First-principles data

melt-quenched amorphous InGaZnO4 (quench rate 270 K/ps), Zn atom (neighbours O at 1.93, 1.94, 1.98 and 2.02 Å; nearest metal In at 2.93 Å; 3.76 Å from the defect) at an O vacancy (charge +2; the missing O was bonded to 2 In and 2 Zn; nearest metals Zn at 1.6 Å, Zn at 1.9 Å, In at 2.5 Å, In at 2.6 Å and Ga at 3.0 Å) | HSE06 on r2SCAN geometries (remark: such values missed their lab check; a learned potential made the glass; includes a lasting rearrangement of the glass) | ⁶⁷Zn NMR quadrupolar coupling parameter C_Q: 25.6 MHz | EFG asymmetry parameter η: 0.28